Calculations on the initially clean (10-10) surface of GaN after 4.1 N per nm² have each been replaced by 3 F (0.99 nm² cell) with r2SCAN+rVV10 (remark: from a provisional projection) yield a pre-modification mean ICOHP of the back bonds to N that survive, at surface Ga that becomes bonded to 1 added F of -5.72 eV and a mean ICOHP per intact Ga–N back bond in the modified surface, surface Ga carrying 1 added F of -6.18 eV.